Simulation summary

Formula  Symmetry  System  Method  Remark  Result
Si dangling-bond defect backed by Ge, O and Si, one each, near the interface of HfO₂/SiO₂ on Si₀.₅Ge₀.₅(001) strained to Si  -  0.4 Å into the Si0.5Ge0.5 from interface 4, the lower (001) face of Si0.5Ge0.5 against SiO2, total charge +1, reaction: Si-H + H on an anion → bare Si + H2  HSE06  one path at one site in one model; the reactants have a lower arrangement; this method missed its lab check  ΔE‡ (forward) 0.90 eV; reaction energy 0.23 eV
lone Cu adatom on the Mg-alloyed Ta(110) surface, with Mg in 25% of top-layer sites  -  -  r2SCAN+rVV10  this method missed its lab check on metal adatoms; the added element's arrangement is assumed  E_ads (vs. isolated atom, negative = bound) -4.059 eV
gas-phase reaction CHFCl⁻ → CFCl + H⁻  -  -  ωB97M-V//ωB97X-D3(BJ)  not checked against measurements  energy change on dissociation at 0 K 3.55 eV
organosilica glass (SiCOH) with equimolar CH3 and Si (model composition Si₂₂C₂₂O₃₃H₆₆)  -  one triplet O2 molecule, site of lowest insertion energy in one supercell, nearest atom of the unperturbed glass 2.47 Å from its center, tightest contact O–H 2.75 Å  r2SCAN+rVV10  not checked against measurements; the glass is a bond-switching model; the search can miss sites where the gas takes an electron or reacts  E_sol (vs. free gas, < 0 if bound) -0.23 eV; ZPE correction to E_sol 0.02 eV
0.5 ML O(3-fold hollow)/Mo(110)-(2×1)  -  Si atom (bonded to 3 H and N) of intact adsorbed SiH3(NiPr2), adsorbate coverage of 0.89 per nm²  r2SCAN ΔSCF on r2SCAN+rVV10 geometries  its lab check passed, but had no case like this; at best metastable, as a reacted form is lower  BE(Si 2p3/2) relative to the Fermi edge with single-line experimental calibration 100.67 eV
amorphous In-Ga-Zn oxide (In:Ga:Zn = 2:1:1)  -  O atom (bonded to 1 In and 3 Zn; 3.90 Å from the defect) at an O vacancy (charge +2; the missing O was bonded to 1 In, 1 Ga and 2 Zn; nearest metals Zn at 1.9 Å, Ga at 2.0 Å, In at 2.0 Å, Zn at 2.7 Å and Zn at 3.7 Å)  LAK on r2SCAN geometries  such values missed their lab check; a learned potential made the glass; includes a lasting rearrangement of the glass  oxygen-17 quadrupolar coupling C_Q -1.90 MHz
indium gallium zinc oxide  P2/m  Va_In-Hf_In, Ga and Zn ordered in rows, charge -2, on the In site with 6 O at 2.15 to 2.21 Å and the In site with 6 O at 2.17 to 2.23 Å, atom: Hf with 6 O at 1.97 to 2.25 Å, part of the defect  r2SCAN  -  ground-state Bader charge of Hf 2.63 e
3-atom Au cluster on bare β-Mo₂N(001)  -  best structure from the search, no reaction with the substrate  RPBE  the same calculation in r2SCAN+rVV10 missed its lab check; the flat form isn't level  island binding energy per atom with respect to well-separated adatoms (> 0 if bound) -0.23 eV; ΔE for detaching one adatom to infinite separation on the surface 0.51 eV; energy per atom above the bulk-metal reference -0.22 eV; cluster binding energy per atom with respect to atoms in vacuum (> 0 if bound) 2.68 eV
CH₃C(O)CC(CH₃)O* dissociation into CH₃C(C)O* and CH₃CO* on Ir(111)  -  -  RPBE//rev-vdW-DF2  -  activation energy from the adsorbed reactant 0.88 eV
COOH adsorbed on Ru(0001) precovered with 1.9 (EtCp) per nm²  -  1.59 nm² cell  RPBE//rev-vdW-DF2  the same calculation in rev-vdW-DF2 missed its lab check on clean surfaces  reaction energy to form it from the gases H₂O, CH₄ and H₂ 2.17 eV
aqueous conversion of [Zn(C6H5O)(H2O)5]⁺ (octahedral, singlet, ligand bound by 1 phenolic O) to [Zn(C6H5O)(H2O)4]⁺ (trigonal bipyramidal, singlet, ligand bound by 1 phenolic O)  -  balanced by liquid water; ligand, in any protonation state: phenolate  r2SCAN-D4/SMD//B3LYP-D4 with no outer waters  not checked against measurements  standard Gibbs energy change (ΔG°, 25 °C) 5.4 kJ mol⁻¹
otherwise H-passivated 4H-SiC(0001̄) surface with bilayer-high steps  -  reaction SiCl3CH3(g) → SiCl2CH3* + Cl* (dissociative adsorption) at two neighbouring atoms of a step's edge (bare Si and bare Si), cell cross-section 2.62 nm² parallel to the surface  r2SCAN+rVV10  a structure isn't fully relaxed  ΔE_ZPE of the intrinsic activation barrier (adsorbed state → TS) -0.02 eV